compound  system  method  remark  result
(001) face of bare monoclinic WO₃  ordered monolayer of the phosphonic acid C11H25O4P (R-PO(OH)2 → RPO3H* + H*, R = 11-hydroxyundecyl, H* on a surface anion), molecules packed at 1.84 per nm², 1 to a cell  r²SCAN+rVV10 on rev-vdW-DF2 geometries  this kind of calculation missed its lab check; such changes were mostly too negative; protons moved, so the layer isn't quite the equation's product  ΔΦ (vacuum level shift, no band bending) -0.71 eV
Cu(111) (clean surface)  ordered monolayer of the alkyne C20H38 (R-C≡CH → RCC* + ½ H2, R = octadecyl), molecules packed at 5.21 per nm², 2 to a cell  optB88-vdW on rev-vdW-DF2 geometries  this kind of calculation missed its lab check; such changes were mostly too negative; noisy by about 0.05 eV  work function shift ΔΦ on coating -1.86 eV
Ru(0001) (clean surface)  ordered monolayer of the carboxylic acid C11H5F17O2 (R-COOH → RCOO* + ½ H2, R = 1H,1H,2H,2H-perfluorodecyl), molecules packed at 2.27 per nm², 1 to a cell  rev-vdW-DF2  this kind of calculation missed its lab check; such changes were mostly too negative  work function shift ΔΦ on coating -0.72 eV
bare Mo(110)  ordered monolayer of the thiol C6H5F9S (R-SH → RS* + ½ H2, R = 1H,1H,2H,2H-perfluorohexyl), 3.58 molecules per nm², 1 per cell  r²SCAN+rVV10 on rev-vdW-DF2 geometries  this kind of calculation missed its lab check; such changes were mostly too negative  work function shift ΔΦ on coating 0.02 eV
hydroxylated α-Al2O3(0001), with 15.3 bridging OH per nm²  ordered monolayer of the silanetriol C2H8O3Si (O-H* + R-Si(OH)3 → O-Si(OH)2R* + H2O, R = ethyl), 3.41 molecules per nm², 2 per cell  optB88-vdW on rev-vdW-DF2 geometries  this kind of calculation missed its lab check; such changes were mostly too negative; the silanes aren't cross-linked  ΔΦ (vacuum level shift, no band bending) 1.43 eV
(0001)-oriented β-Si₃N₄ functionalized with OH (6.0 nm⁻²) and NH (6.0 nm⁻²)  ordered monolayer of the aminosilane C10H17NSi (O-H* + R-SiMe2(NMe2) → O-SiMe2R* + HNMe2, R = phenyl), molecules packed at 2 per nm², 1 to a cell  rev-vdW-DF2  this kind of calculation missed its lab check; such changes were mostly too negative  ΔΦ (vacuum level shift, no band bending) -1.11 eV
Si(111), with one H on each top Si atom  ordered monolayer of the alkene C6H12 (Si-H* + R-CH=CH2 → Si-CH2CH2R*, R = butyl), 5.21 molecules per nm², 2 per cell  optB88-vdW on rev-vdW-DF2 geometries  this kind of calculation missed its lab check; such changes were mostly too negative  ΔΦ (vacuum level shift, no band bending) -0.89 eV
bare monoclinic HfO2(001)  ordered monolayer of the sulfonic acid C4H10O3S (R-SO3H → RSO3* + H*, R = butyl, H* on a surface anion), 3.79 molecules per nm², 1 per cell  rev-vdW-DF2  this kind of calculation missed its lab check; such changes were mostly too negative  ΔΦ (vacuum level shift, no band bending) -1.40 eV
W(110) (clean surface)  ordered monolayer of the carboxylic acid C9H18O2 (R-COOH → RCOO* + ½ H2, R = octyl), molecules packed at 4.72 per nm², 1 to a cell  r²SCAN+rVV10 on rev-vdW-DF2 geometries  this kind of calculation missed its lab check; such changes were mostly too negative  work function shift ΔΦ on coating -2.42 eV
Pt(111) (clean surface)  ordered monolayer of the thiol C6H6S (R-SH → RS* + ½ H2, R = phenyl), molecules packed at 3.75 per nm², 1 to a cell  r²SCAN+rVV10 on rev-vdW-DF2 geometries  this kind of calculation missed its lab check; such changes were mostly too negative  work function shift ΔΦ on coating -1.95 eV
α-cristobalite SiO₂(101) surface with 4.9 single silanol groups per nm²  ordered monolayer of the silanetriol C12H25F3O3Si (O-H* + R-Si(OH)3 → O-Si(OH)2R* + H2O, R = 12,12,12-trifluorododecyl), molecules packed at 2.45 per nm², 1 to a cell  rev-vdW-DF2  this kind of calculation missed its lab check; such changes were mostly too negative; the silanes aren't cross-linked  ΔΦ (vacuum level shift, no band bending) 0.36 eV
bare Co(0001)  ordered monolayer of the thiol C8H18S (R-SH → RS* + ½ H2, R = octyl), 3.81 molecules per nm², 1 per cell  BEEF-vdW on rev-vdW-DF2 geometries  this kind of calculation missed its lab check; such changes were mostly too negative  work function shift ΔΦ on coating -1.74 eV
bare rutile TiO2(110)  ordered monolayer of the thiol C8H18S (R-SH → RS* + H*, R = octyl, H* on a surface anion), molecules packed at 3.49 per nm², 2 to a cell  optB88-vdW on rev-vdW-DF2 geometries  this kind of calculation missed its lab check; sensitive to the slab's thickness; such changes were mostly too negative; protons moved, so the layer isn't quite the equation's product  ΔΦ (vacuum level shift, no band bending) -1.18 eV
Ag(111) (clean surface)  ordered monolayer of the phosphonic acid C4H11O3P (R-PO(OH)2 → RPO3H* + ½ H2, R = butyl), molecules packed at 3.97 per nm², 2 to a cell  r²SCAN+rVV10 on rev-vdW-DF2 geometries  this kind of calculation missed its lab check; such changes were mostly too negative  work function shift ΔΦ on coating -0.54 eV
(-111) face of bare monoclinic ZrO₂  ordered monolayer of the phosphonic acid C11H25O3P (R-PO(OH)2 → RPO3H* + H*, R = undecyl, H* on a surface anion), molecules packed at 4.51 per nm², 2 to a cell  rev-vdW-DF2  this kind of calculation missed its lab check; such changes were mostly too negative; a proton has passed between the heads, so the equation gives their average form  ΔΦ (vacuum level shift, no band bending) -0.83 eV
Ta(110) (clean surface)  ordered monolayer of the carboxylic acid C5H10O2 (R-COOH → RCOO* + ½ H2, R = butyl), molecules packed at 3.72 per nm², 2 to a cell  r²SCAN+rVV10 on rev-vdW-DF2 geometries  this kind of calculation missed its lab check; such changes were mostly too negative; a carboxylate has bent over, and binds through its carbon too  work function shift ΔΦ on coating -1.88 eV
bare wurtzite ZnO(10-10)  ordered monolayer of the phosphonic acid C8H19O3P (R-PO(OH)2 → RPO3H* + H*, R = octyl, H* on a surface anion), 3.98 molecules per nm², 2 per cell  r²SCAN+rVV10 on rev-vdW-DF2 geometries  this kind of calculation missed its lab check; such changes were mostly too negative; a proton has passed between the heads, so the equation gives their average form  ΔΦ (vacuum level shift, no band bending) -0.18 eV
uncoated TiN(100) substrate  ordered monolayer of the carboxylic acid C11H5F17O2 (R-COOH → RCOO* + ½ H2, R = 1H,1H,2H,2H-perfluorodecyl), molecules packed at 3.2 per nm², 2 to a cell  r²SCAN+rVV10 on rev-vdW-DF2 geometries  this kind of calculation missed its lab check; such changes were mostly too negative  work function shift ΔΦ on coating 2.15 eV
uncoated GaN(10-10) substrate  ordered monolayer of the thiol C12H26S (R-SH → RS* + H*, R = dodecyl, H* on a surface anion), molecules packed at 4.06 per nm², 2 to a cell  r²SCAN+rVV10 on rev-vdW-DF2 geometries  this kind of calculation missed its lab check; such changes were mostly too negative  ΔΦ (vacuum level shift, no band bending) -0.81 eV
uncoated Cu₂O(111) substrate  ordered monolayer of the sulfonic acid C10H5F17O3S (R-SO3H → RSO3* + H*, R = 1H,1H,2H,2H-perfluorodecyl, H* on a surface anion), molecules packed at 1.61 per nm², 1 to a cell  rev-vdW-DF2  this kind of calculation missed its lab check; such changes were mostly too negative; a non-stoichiometric surface may be more stable; includes a rearrangement of the surface  ΔΦ (vacuum level shift, no band bending) 0.19 eV